Computed values

harmonic transition-state theory on rev-vdW-DF2 run on SiH3Cl* → SiH2Cl* + H* on I-precovered, Si-terminated tetragonal MoSi2(112) (5.6 I/nm²), supercell area of 1.24 nm² (remark: this method missed its lab check on clean surfaces' barriers; the surface itself rearranges; the layer rearranges into a higher form than its reference, and a lower one may exist; the search may have missed a lower arrangement of the layer) finished: log10 of the forward rate coefficient in s⁻¹ at 200 °C = -1.0, log10 of the forward rate coefficient in s⁻¹ at 300 °C = 1.2, log10 of the forward rate coefficient in s⁻¹ at 400 °C = 2.7, log10 of the reactive sticking coefficient at 300 °C, neglecting site blocking by the layer = -12.0
harmonic transition-state theory on r2SCAN+rVV10//rev-vdW-DF2 run on the reaction cyclo[CH(SiCl3)CHCHCHCH]* → (Cp)* + SiCl3* on Si-terminated HfSi(210) (axes b < c < a) (remark: the same calculation in rev-vdW-DF2 missed its lab check on barriers) finished: log10 of the forward rate coefficient in s⁻¹ at 200 °C = 5.4, log10 of the forward rate coefficient in s⁻¹ at 300 °C = 6.6, log10 of the forward rate coefficient in s⁻¹ at 400 °C = 7.5, log10 of the reverse rate constant in s⁻¹ at 300 °C, per site at unit coverages = -10.7, log10 of the reactive uptake coefficient per gas-surface collision at T = 300 °C = -0.8
harmonic transition-state theory on rev-vdW-DF2 run on PtF* + H* → Pt* + HF* on Pt(111) (remark: this method missed its lab check on barriers; the saddle is only one stage's, and another may be higher; DFT didn't follow the whole path) finished: log10 of the forward rate constant in s⁻¹ at 200 °C, per site at unit coverages = 6.8, log10 of the forward rate constant in s⁻¹ at 300 °C, per site at unit coverages = 7.7, log10 of the forward rate constant in s⁻¹ at 400 °C, per site at unit coverages = 8.4, log10 of the reverse rate constant in s⁻¹ at 300 °C, per site at unit coverages = 10.4
harmonic transition-state theory on r2SCAN+rVV10//rev-vdW-DF2 run on reaction Ir(EtCp)(chd)* → Ir(EtCp)* + chd* on Ir(211) precovered with 1.6 (EtCp) per nm², 1.82 nm² cell, chd: 1,3-cyclohexadiene (remark: the same calculation in rev-vdW-DF2 missed its lab check on clean surfaces' barriers; an adsorbate's ring lies on the surface, and has nearly left its metal; may be too fast, as any rise to the separated fragments isn't counted) finished: log10 of the forward rate coefficient in s⁻¹ at 200 °C = 5.0, log10 of the forward rate coefficient in s⁻¹ at 300 °C = 6.6, log10 of the forward rate coefficient in s⁻¹ at 400 °C = 7.7
harmonic transition-state theory on r2SCAN+rVV10//rev-vdW-DF2 run on reaction N2H4* → 2 NH2* on Rh(111) precovered with 1.3 hfac per nm², 1.57 nm² cell, hfac: hexafluoroacetylacetonate (remark: the same calculation in rev-vdW-DF2 missed its lab check on clean surfaces' barriers; the slab's lower magnetic state isn't used) finished: log10 of the forward rate coefficient in s⁻¹ at 200 °C = 7.4, log10 of the forward rate coefficient in s⁻¹ at 300 °C = 8.5, log10 of the forward rate coefficient in s⁻¹ at 400 °C = 9.3, log10 of the reverse rate constant in s⁻¹ at 300 °C, per site at unit coverages = -3.2
harmonic transition-state theory on optB88-vdW//rev-vdW-DF2 run on *Ni(CH3)Cl → *NiCl + *CH3 on the Al-terminated (10-11) facet of Ni2Al3 (remark: the same calculation in rev-vdW-DF2 missed its lab check on barriers; the saddle has no imaginary mode on a rigid slab) finished: log10 of the forward rate coefficient in s⁻¹ at 200 °C = 10.1, log10 of the forward rate coefficient in s⁻¹ at 300 °C = 10.5, log10 of the forward rate coefficient in s⁻¹ at 400 °C = 10.8, log10 of the reverse rate constant in s⁻¹ at 300 °C, per site at unit coverages = 6.7
harmonic transition-state theory on RPBE//rev-vdW-DF2 run on reaction Si2Cl6* → 2 SiCl3* on Ni/Si-terminated NiSi(111) precovered with 5.2 Cl per nm², supercell area of 1.16 nm² (remark: the search may have missed a lower arrangement of the layer; only an estimate, as no saddle converged; may be too fast, as any rise to the separated fragments isn't counted; the reactant is unbound in this method, so this means little) finished: log10 of the forward rate coefficient in s⁻¹ at 200 °C = -29.9, log10 of the forward rate coefficient in s⁻¹ at 300 °C = -22.7, log10 of the forward rate coefficient in s⁻¹ at 400 °C = -17.6
harmonic transition-state theory on r2SCAN+rVV10//rev-vdW-DF2 run on the reaction ScCp3* → ScCp2* + (Cp)* on Al/Sc-terminated Al3Sc(111) precovered with 3.4 C2H5 per nm², 2.03 nm² cell (remark: the same calculation in rev-vdW-DF2 missed its lab check on clean surfaces' barriers; the layer rearranges into a higher form than its reference, and a lower one may exist; only an estimate, as no saddle converged; may be too fast, as any rise to the separated fragments isn't counted) finished: log10 of the forward rate coefficient in s⁻¹ at 200 °C = 11.0, log10 of the forward rate coefficient in s⁻¹ at 300 °C = 11.2, log10 of the forward rate coefficient in s⁻¹ at 400 °C = 11.2
harmonic transition-state theory on r2SCAN+rVV10//rev-vdW-DF2 run on SiH3Cl(ads) → SiH3(ads) + Cl(ads) over Si-precovered (14.4 per nm²) Ru/Si-terminated RuSi(110) of the CsCl type, supercell area of 0.97 nm² (remark: the same calculation in rev-vdW-DF2 missed its lab check on clean surfaces' barriers) finished: log10 of the forward rate coefficient in s⁻¹ at 200 °C = 2.1, log10 of the forward rate coefficient in s⁻¹ at 300 °C = 3.8, log10 of the forward rate coefficient in s⁻¹ at 400 °C = 5.0, log10 of the reactive uptake coefficient per gas-surface collision at T = 300 °C = -8.7
harmonic transition-state theory on optB88-vdW//rev-vdW-DF2 run on surface reaction N2H4(ads) → 2 NH2(ads) on Ru(0001) with PF3 preadsorbed at a coverage of 2.9 nm⁻², supercell area of 1.02 nm² (remark: the same calculation in rev-vdW-DF2 missed its lab check on clean surfaces' barriers) finished: log10 of the forward rate coefficient in s⁻¹ at 200 °C = 9.8, log10 of the forward rate coefficient in s⁻¹ at 300 °C = 10.4, log10 of the forward rate coefficient in s⁻¹ at 400 °C = 10.8, log10 of the reverse rate constant in s⁻¹ at 300 °C, per site at unit coverages = -3.8
harmonic transition-state theory on RPBE//rev-vdW-DF2 run on the reaction AlH(N(CH3)3)* → Al(N(CH3)3)* + H* on Al/Cu-terminated θ-CuAl2(101) finished: log10 of the forward rate coefficient in s⁻¹ at 200 °C = 10.3, log10 of the forward rate coefficient in s⁻¹ at 300 °C = 10.8, log10 of the forward rate coefficient in s⁻¹ at 400 °C = 11.2, log10 of the reverse rate constant in s⁻¹ at 300 °C, per site at unit coverages = 8.2
harmonic transition-state theory on rev-vdW-DF2 run on decomposition of surface-bound PtF6 to surface-bound PtF5 and F on Si-terminated PtSi(011) (b < a < c) bearing an Pt precoverage of 17.7 per nm², supercell area of 1.58 nm² (remark: this method missed its lab check on clean surfaces' barriers; may be too fast, as any rise to the separated fragments isn't counted) finished: log10 of the forward rate coefficient in s⁻¹ at 200 °C = 3.9, log10 of the forward rate coefficient in s⁻¹ at 300 °C = 5.4, log10 of the forward rate coefficient in s⁻¹ at 400 °C = 6.5, log10 of the reactive uptake coefficient per gas-surface collision at T = 300 °C = 0.0
harmonic transition-state theory on rev-vdW-DF2 run on elementary step CH3C(CH2)O* + O* → CH3C(CH)O* + OH* on W(110) (remark: this method missed its lab check on barriers) finished: log10 of the forward rate constant in s⁻¹ at 200 °C, per site at unit coverages = -0.1, log10 of the forward rate constant in s⁻¹ at 300 °C, per site at unit coverages = 2.2, log10 of the forward rate constant in s⁻¹ at 400 °C, per site at unit coverages = 3.8, log10 of the reverse rate constant in s⁻¹ at 300 °C, per site at unit coverages = 8.0
harmonic transition-state theory on RPBE//rev-vdW-DF2 run on reaction Ti(N(CH3)2)2Cl2* → Ti(CH3NCH2)(N(CH3)2)Cl2* + H* on Al-terminated Al3Ti(110) precovered with 17.1 H per nm², supercell area of 1.4 nm² (remark: the layer rearranges into a higher form than its reference, and a lower one may exist; the barrier may be far too high, as the path may not begin at the reactant's lowest pose; the search may have missed a lower arrangement of the layer; the barrier may be too low, as DFT didn't follow the whole path; may be too fast, as any rise to the separated fragments isn't counted; the reactant is unbound in this method, so this means little) finished: log10 of the forward rate coefficient in s⁻¹ at 200 °C = -0.7, log10 of the forward rate coefficient in s⁻¹ at 300 °C = 1.6, log10 of the forward rate coefficient in s⁻¹ at 400 °C = 3.3
harmonic transition-state theory on optB88-vdW//rev-vdW-DF2 run on reaction SiH3N(CH3)2* → N(CH3)2* + SiH3* on Co/Si-terminated CoSi(100) precovered with 3.4 N(CH3)2 per nm², supercell area of 1.17 nm² (remark: the same calculation in rev-vdW-DF2 missed its lab check on clean surfaces' barriers; the layer rearranges into a higher form than its reference, and a lower one may exist; it may split as it lands; the barrier may be too high, as the path starts above the reactants' lowest state; may be too fast, as any rise to the separated fragments isn't counted) finished: log10 of the forward rate coefficient in s⁻¹ at 200 °C = -3.2, log10 of the forward rate coefficient in s⁻¹ at 300 °C = -0.4, log10 of the forward rate coefficient in s⁻¹ at 400 °C = 1.5
harmonic transition-state theory on RPBE//rev-vdW-DF2 run on the reaction AlH(CH3)2* + RuF5* → AlH(CH3)2F* + RuF4* on Al/Ru-terminated RuAl(110) (remark: close to its periodic image, so may depend on the cell's size; only an estimate, as no saddle converged) finished: log10 of the forward rate constant in s⁻¹ at 200 °C, per site at unit coverages = 2.4, log10 of the forward rate constant in s⁻¹ at 300 °C, per site at unit coverages = 4.3, log10 of the forward rate constant in s⁻¹ at 400 °C, per site at unit coverages = 5.6, log10 of the reverse rate constant in s⁻¹ at 300 °C, per site at unit coverages = -2.9
harmonic transition-state theory on optB88-vdW//rev-vdW-DF2 run on *CH3OH → *CH3O + *H on Mo(110) predosed with iodine to 6.2 atoms nm⁻², supercell area of 1.12 nm² (remark: the same calculation in rev-vdW-DF2 missed its lab check on clean surfaces' barriers) finished: log10 of the forward rate coefficient in s⁻¹ at 200 °C = 10.5, log10 of the forward rate coefficient in s⁻¹ at 300 °C = 11.0, log10 of the forward rate coefficient in s⁻¹ at 400 °C = 11.4, log10 of the reverse rate constant in s⁻¹ at 300 °C, per site at unit coverages = -1.0
harmonic transition-state theory on r2SCAN+rVV10//rev-vdW-DF2 run on the reaction HfH(cyclo[CCHCHCHCH])(NH)* → HfH(NH)* + cyclo[CCHCHCHCH]* on Hf/N-terminated HfN(100) (remark: the same calculation in rev-vdW-DF2 missed its lab check on barriers; a much lower path may exist) finished: log10 of the forward rate coefficient in s⁻¹ at 200 °C = -9.2, log10 of the forward rate coefficient in s⁻¹ at 300 °C = -5.3, log10 of the forward rate coefficient in s⁻¹ at 400 °C = -2.5, log10 of the reverse rate constant in s⁻¹ at 300 °C, per site at unit coverages = 6.9
harmonic transition-state theory on optB88-vdW//rev-vdW-DF2 run on elementary step Al(C2H5)3* → Al(C2H5)2* + C2H5* on IrAl(110) (Al/Ir termination) precovered with 2.9 CH2CHCH2 per nm², supercell area of 1.02 nm² (remark: the same calculation in rev-vdW-DF2 missed its lab check on clean surfaces' barriers; an adsorbed state may be short-lived; it may split as it lands; the barrier may be too high, as the path starts above the reactants' lowest state; the layer rearranges into a higher form than its reference, and a lower one may exist; no saddle was found on the path; may be too fast, as any rise to the separated fragments isn't counted) finished: log10 of the forward rate coefficient in s⁻¹ at 200 °C = -1.7, log10 of the forward rate coefficient in s⁻¹ at 300 °C = 0.7, log10 of the forward rate coefficient in s⁻¹ at 400 °C = 2.5
harmonic transition-state theory on rev-vdW-DF2 run on reaction CH3* → CH2* + H* on Si-terminated tetragonal WSi2(112) precovered with 4.8 CH3 per nm², supercell area of 1.24 nm² (remark: this method missed its lab check on clean surfaces' barriers; the surface itself rearranges) finished: log10 of the forward rate coefficient in s⁻¹ at 200 °C = 8.9, log10 of the forward rate coefficient in s⁻¹ at 300 °C = 9.5, log10 of the forward rate coefficient in s⁻¹ at 400 °C = 10.0, log10 of the reverse rate constant in s⁻¹ at 300 °C, per site at unit coverages = 5.7
harmonic transition-state theory on rev-vdW-DF2 run on the reaction MoI2* + H* → MoI* + HI* on Si-terminated Mo5Si3(110) (remark: this method missed its lab check on barriers; the path's real top is probably higher; only an estimate, as no saddle converged) finished: log10 of the forward rate constant in s⁻¹ at 200 °C, per site at unit coverages = -15.7, log10 of the forward rate constant in s⁻¹ at 300 °C, per site at unit coverages = -10.6, log10 of the forward rate constant in s⁻¹ at 400 °C, per site at unit coverages = -7.0, log10 of the reverse rate constant in s⁻¹ at 300 °C, per site at unit coverages = 11.4
harmonic transition-state theory on rev-vdW-DF2 run on Si2H6* → SiH3SiH2* + H* on CoSi2(111), Si-terminated, 1.8 PF3 nm⁻² precoverage, supercell area of 1.12 nm² (remark: this method missed its lab check on clean surfaces' barriers; the barrier may be far too high, as the top wasn't joined to the reactant; no saddle, as the path falls straight to the products) finished: log10 of the forward rate coefficient in s⁻¹ at 200 °C = 8.5, log10 of the forward rate coefficient in s⁻¹ at 300 °C = 9.1, log10 of the forward rate coefficient in s⁻¹ at 400 °C = 9.5
harmonic transition-state theory on rev-vdW-DF2 run on *CH3N(CH3)CH2CHN(CH3)CH3 → *CH3N(CH3)CH2CH + *N(CH3)2 on the Al-terminated (100) facet of NiAl (remark: this method missed its lab check on barriers) finished: log10 of the forward rate coefficient in s⁻¹ at 200 °C = 6.4, log10 of the forward rate coefficient in s⁻¹ at 300 °C = 7.8, log10 of the forward rate coefficient in s⁻¹ at 400 °C = 8.7, log10 of the reverse rate constant in s⁻¹ at 300 °C, per site at unit coverages = -6.1
harmonic transition-state theory on rev-vdW-DF2 run on the reaction Ti(N(CH3)2)4* → Ti(CH3NCH2)(N(CH3)2)3* + H* on Si-terminated C54-TiSi2(111) precovered with 5.5 I per nm², 1.82 nm² cell (remark: this method missed its lab check on clean surfaces' barriers; the barrier may be too high, as the path starts above the reactants' lowest state; may be too fast, as any rise to the separated fragments isn't counted) finished: log10 of the forward rate coefficient in s⁻¹ at 200 °C = 5.0, log10 of the forward rate coefficient in s⁻¹ at 300 °C = 6.3, log10 of the forward rate coefficient in s⁻¹ at 400 °C = 7.1
harmonic transition-state theory on optB88-vdW//rev-vdW-DF2 run on reaction TaCp2* → Ta(Cp)* + (Cp)* on N-terminated ε-TaN(10-11) (remark: the same calculation in rev-vdW-DF2 missed its lab check on barriers; only an estimate, as no saddle converged) finished: log10 of the forward rate coefficient in s⁻¹ at 200 °C = 3.8, log10 of the forward rate coefficient in s⁻¹ at 300 °C = 5.4, log10 of the forward rate coefficient in s⁻¹ at 400 °C = 6.6, log10 of the reverse rate constant in s⁻¹ at 300 °C, per site at unit coverages = 1.8
harmonic transition-state theory on optB88-vdW//rev-vdW-DF2 run on bond-breaking step that turns adsorbed TiF4 into adsorbed TiF3 plus fluorine adatom on Si/Ti-terminated Ti5Si3(0001) (remark: the same calculation in rev-vdW-DF2 missed its lab check on barriers; the program warned about an electronic state; the saddle has no imaginary mode on a rigid slab) finished: log10 of the forward rate coefficient in s⁻¹ at 200 °C = 12.2, log10 of the forward rate coefficient in s⁻¹ at 300 °C = 12.3, log10 of the forward rate coefficient in s⁻¹ at 400 °C = 12.3, log10 of the reverse rate constant in s⁻¹ at 300 °C, per site at unit coverages = 2.3
harmonic transition-state theory on optB88-vdW//rev-vdW-DF2 run on reaction ScCl3* + Si* → ScCl2* + SiCl* on Sc/Si-terminated ScSi(010) (axes c < a < b) (remark: the same calculation in rev-vdW-DF2 missed its lab check on barriers; close to its periodic image, so may depend on the cell's size) finished: log10 of the forward rate constant in s⁻¹ at 200 °C, per site at unit coverages = -14.5, log10 of the forward rate constant in s⁻¹ at 300 °C, per site at unit coverages = -9.7, log10 of the forward rate constant in s⁻¹ at 400 °C, per site at unit coverages = -6.3
harmonic transition-state theory on rev-vdW-DF2 run on the reaction Al(N(CH3)2)Cl* → Al(N(CH3)2)* + Cl* on Al/Cu-terminated η2-CuAl(001) (axes b < c < a) (remark: this method missed its lab check on barriers) finished: log10 of the forward rate coefficient in s⁻¹ at 200 °C = 5.6, log10 of the forward rate coefficient in s⁻¹ at 300 °C = 6.8, log10 of the forward rate coefficient in s⁻¹ at 400 °C = 7.6, log10 of the reverse rate constant in s⁻¹ at 300 °C, per site at unit coverages = 8.5
harmonic transition-state theory on rev-vdW-DF2 run on reaction Si2Cl6* → 2 SiCl3* on Ni-terminated δ-Ni2Si(100) (axes b < a < c) precovered with 13.4 Si per nm², supercell area of 1.05 nm² (remark: this method missed its lab check on clean surfaces' barriers; a lower path, on which other bonds change too, may exist; only an estimate, as no saddle converged) finished: log10 of the forward rate coefficient in s⁻¹ at 200 °C = 5.0, log10 of the forward rate coefficient in s⁻¹ at 300 °C = 6.3, log10 of the forward rate coefficient in s⁻¹ at 400 °C = 7.3, log10 of the reactive uptake coefficient per gas-surface collision at T = 300 °C = -5.9